## ferroelectric orthorhombic HfO₂, Y-for-Hf substitution paired with a F-for-O substitution, lowest formation energy configuration for each q
DFT (r2SCAN) results
remark: not checked against measurements
relaxation volume (charge 0): 6.8 Å³
slope of the formation energy with tensile biaxial strain in the (001) plane (charge 0): -118 meV/%
slope of the formation energy with tensile strain under uniaxial stress along [100] (charge 0): -38 meV/%

## 4H-SiC [P63mc], P on Si's site next to S on C's site, in its lowest form at each charge
DD-r2SCAN results
remark: not checked against measurements
relaxation volume (charge +1, Fermi level at the valence band top): 9.7 Å³
relaxation volume (charge +1, Fermi level at the conduction band bottom): 10.2 Å³
slope of the formation energy with tensile biaxial strain in the (001) plane (charge +1, Fermi level at the valence band top): -326 meV/%
slope of the formation energy with tensile strain under uniaxial stress along [100] (charge +1, Fermi level at the valence band top, minimum over orientations): -156 meV/%
slope of the formation energy with tensile strain under uniaxial stress along [100] (charge +1, Fermi level at the valence band top, maximum over orientations): -78 meV/%

## wurtzite AlN [P6₃mc, #186], Sc-for-Al substitution paired with a Hf-for-Al substitution, lowest formation energy configuration for each q
hybrid DFT (HSE06) results
remark: not checked against measurements
relaxation volume (charge +1, Fermi level at the valence band top): 14.7 Å³
relaxation volume (charge +1, Fermi level at the conduction band bottom): 21.7 Å³
slope of the formation energy with tensile biaxial strain in the (001) plane (charge +1, Fermi level at the valence band top): -304 meV/%
slope of the formation energy with tensile strain under uniaxial stress along [100] (charge +1, Fermi level at the valence band top, minimum over orientations): -112 meV/%
slope of the formation energy with tensile strain under uniaxial stress along [100] (charge +1, Fermi level at the valence band top, maximum over orientations): -106 meV/%

## α-Al2O3 [R-3c], La on Al's site next to interstitial H, in its lowest form at each charge
DFT (r2SCAN) results
remark: not checked against measurements
relaxation volume (charge +1, Fermi level at the valence band top): 21.4 Å³
relaxation volume (charge +1, Fermi level at the conduction band bottom): 29.3 Å³
slope of the formation energy with tensile biaxial strain in the (001) plane (charge +1, Fermi level at the valence band top): -575 meV/%
slope of the formation energy with tensile strain under uniaxial stress along [100] (charge +1, Fermi level at the valence band top, minimum over orientations): -217 meV/%
slope of the formation energy with tensile strain under uniaxial stress along [100] (charge +1, Fermi level at the valence band top, maximum over orientations): -179 meV/%